Simulation summary

Formula, Space group, System, Method, Remark, Electron affinity (EA) [eV], expt.
NaBiO₂(001), C2/c, 4.8 Å thick film, HSE, -, 2.1, -
WSSe, -, "neutral V_S defect (site 2 of 3) in a sheet, 27-atom host supercell", GGA-PBEsol, doubtful, 4.4, -
Hg₂Sb₂Se₅S, -, sheet, GGA-PBE, doubtful, 4.8, -
YInN₂(112̄0), R3̄m, 6.9 Å thick film, GGA-PBE, -, 3.6, -
In2O3, Pbcn, "(010) surface, 5.6 Å film", GGA-PBEsol, -, 5.6, In2O3 (Ia-3): electron affinity = 4.5 eV
Al₂NP(112̄0), P3m1, 3.5 Å thick film, r²SCAN, -, 2.9, -
GaSe (gallium selenide), -, sheet, HSE, -, 3.2, -
PbI₂ (lead iodide), Cmce, "sheet, layer count 4", HSE06@PBE, -, 3.6, -
CdTe (cadmium telluride), -, "(110) film, thickness ≈ 12 Å, Se substituted for the outermost Te", PBEsol+D3(BJ), -, 4.5, -
ZrS2, P21/c, "(010) surface, 6.3 Å film", PBE0@PBE, -, 2.7, -
15R-zinc sulfide(112̄0), -, 3.8 Å thick film, GGA-PBEsol, -, 3.2, ZnS (phase not stated): electron affinity = 3.9 eV (300 K)
InGaPAs(112̄0), P3m1, 8.3 Å thick film, GGA-PBE, -, 3.9, -
AgGaSbCl(112̄0), R3m, 6.5 Å thick film, GGA-PBE, -, 4.1, -
TiGeO₄(010), Cmmm, 12.9 Å thick film, WC, -, 6.4, -
orthorhombic MgSiN2, Pna21, "(010) surface, 16.2 Å film", rev-vdW-DF2, -, 2.7, -
SnHfO4, I41md, "(110) surface, 7.3 Å film", r²SCAN, -, 5.1, -